First-principles data

Calculations on the gas-phase ion-pair formation e⁻ + TeH(NEt2) → Te(NEt2)⁺ + H⁻ + e⁻ with CCSD(T)//ωB97X-D3(BJ) (remark: not checked against measurements; a ground state's spin is unsure) yield a thermochemical threshold energy at 0 K of 8.98 eV.

With CCSD(T)//ωB97X-D3(BJ), we obtain for the gas-phase ion-pair process e⁻ + Cu(O2CH)2 → Cu(O2CH)⁺ + O2CH⁻ + e⁻ (remark: not checked against measurements) a thermochemical threshold energy at 0 K of 9.33 eV.

Calculations on the gas-phase dissociative electron attachment e⁻ + Te(NEt2)(OH) → Te(NEt2) + OH⁻ with PBE0-D3(BJ)//ωB97X-D3(BJ) (remark: not checked against measurements) yield a thermochemical threshold energy at 0 K of 1.03 eV.

With B2GP-PLYP-D3(BJ)//ωB97X-D3(BJ), we obtain for the reaction Sb(NCO)3(g) + e⁻ → Sb(NCO)2⁻(g) + NCO(g) (remark: not checked against measurements) a thermochemical threshold energy at 0 K of 1.43 eV.

With B2GP-PLYP-D3(BJ)//ωB97X-D3(BJ), we obtain for the gas-phase dissociative ionization e⁻ + La(OH)(OiPr)2 → La(OH)(OiPr) + OiPr⁺ (rearranged) + 2 e⁻ (remark: not checked against measurements) a thermochemical threshold energy at 0 K of 10.33 eV.

With ωB97M-V//ωB97X-D3(BJ), we obtain for the gas-phase dissociative ionization e⁻ + Cu(nacnac)(OH2) → Cu(nacnac)⁺ + H2O + 2 e⁻ (nacnac: N,N'-dimethyl-2,4-pentanediiminato) (remark: not checked against measurements) a thermochemical threshold energy at 0 K of 6.97 eV.

With ωB97M-V//ωB97X-D3(BJ), we obtain for the gas-phase dissociative ionization e⁻ + Sn(hmds)(OH) → Sn(OH)⁺ + hmds + 2 e⁻ (hmds: bis(trimethylsilyl)amido) (remark: not checked against measurements) a thermochemical threshold energy at 0 K of 10.20 eV.

Calculations on the gas-phase ion-pair formation e⁻ + W(C2Me2)(CO)5 → W(CO)5⁻ + MeC≡CMe⁺ + e⁻ (C2Me2: 2-butyne) with ωB97M-V//ωB97X-D3(BJ) (remark: not checked against measurements) yield a thermochemical threshold energy at 0 K of 8.54 eV.

Calculations on the gas-phase dissociative ionization e⁻ + W(C2Me2)(CO)5 → W(CO)5 + MeC≡CMe⁺ + 2 e⁻ (C2Me2: 2-butyne) with ωB97M-V//ωB97X-D3(BJ) (remark: not checked against measurements) yield a thermochemical threshold energy at 0 K of 10.61 eV.

Calculations on the gas-phase dissociative ionization e⁻ + MnCp(CO)2(N2) → MnCp(CO)(N2) + CO⁺ + 2 e⁻ with B2GP-PLYP-D3(BJ)//ωB97X-D3(BJ) (remark: this method's mean absolute error is over its lab check's limit; the double hybrid and the other functionals disagree; a ground state's spin is unsure; spin-contaminated) yield a thermochemical threshold energy at 0 K of 17.12 eV.

Calculations on the gas-phase dissociative ionization e⁻ + AuMe(PF3) → AuMe + PF3⁺ + 2 e⁻ with CCSD(T)//ωB97X-D3(BJ) (remark: not checked against measurements) yield a thermochemical threshold energy at 0 K of 12.76 eV.

Calculations on the gas-phase dissociative ionization e⁻ + Hf(NMe2)3(NSi2H6) → Hf(NMe2)3⁺ + NSi2H6 + 2 e⁻ with B2GP-PLYP-D3(BJ)//ωB97X-D3(BJ) (remark: not checked against measurements) yield a thermochemical threshold energy at 0 K of 10.51 eV.

Calculations on the gas-phase dissociative ionization e⁻ + AsH(NEtMe)2 → As(NEtMe)2⁺ + H + 2 e⁻ with ωB97M-V//ωB97X-D3(BJ) (remark: not checked against measurements) yield a thermochemical threshold energy at 0 K of 8.57 eV.

Calculations on the gas-phase dissociative electron attachment e⁻ + AsMe2(SiMe3) → AsMe(SiMe3) + CH3⁻ with PBE0-D3(BJ)//ωB97X-D3(BJ) (remark: not checked against measurements) yield a thermochemical threshold energy at 0 K of 2.70 eV.

With r²SCAN-D4//ωB97X-D3(BJ), we obtain for the gas-phase dissociative ionization e⁻ + SiCl3(hfac) → SiCl3⁺ + hfac + 2 e⁻ (hfac: hexafluoroacetylacetonato) (remark: not checked against measurements) a thermochemical threshold energy at 0 K of 11.89 eV.

Calculations on the gas-phase dissociative ionization e⁻ + AsCl2(NHtBu) → AsCl(NHtBu) + Cl⁺ + 2 e⁻ with CCSD(T)//ωB97X-D3(BJ) (remark: not checked against measurements) yield a thermochemical threshold energy at 0 K of 16.21 eV.